DFT results

rev-vdW-DF2 predicts that HCHO adsorbed on Ir(111) already carrying 7.8 Cl adatoms per square nanometre (lateral cell area: 1.03 nm²) (remark: the layer rearranges into a higher form than its reference, and a lower one may exist; an adsorbed state may be short-lived; the search may have missed a lower arrangement of the layer) has a nearest surface Ir distance from adsorbate O of 2.08 Å, a d_max(C-H) within the adsorbate of 1.10 Å and an intra-adsorbate C–O bond length of 1.25 Å.